alpha-MnTe [P6_3/mmc] (uniaxially strained by -1.5% along [0001]) was studied in DFT (LDA), where its mean Fermi velocity ⟨vF⟩ equals 2.971 10⁵ m/s and its largest local spin magnetic moment μ_spin equals 3.734 μB. In the lab, unstrained MnTe (NiAs type, P63/mmc) shows an ordered moment of 5 μB (for Mn).
Within DFT (r2SCAN), SnTiSi2O8 [Cmmm] is found to have a harmonic average of the effective mass of holes over crystal directions of 1.501 m_e, a modulus of rigidity (Hill average) of 150.1 GPa and an E_VRH of 378.6 GPa.
Within DFT (PBE), tetragonal WO3 [P4/nmm] (remark: without LO-TO splitting) is found to have a highest phonon wavenumber at q = 0 (without LO–TO splitting) of 1027 cm-1.
marcasite-type FeSe2 (ε = +2.4% along [010], all other strain components zero) was studied in PET-OMat-S (machine-learned potential), where its energy relative to the unstrained structure equals 7.980 meV atom⁻¹ and its longitudinal stress in uniaxial tension (+) or compression (−) equals 6.783 GPa.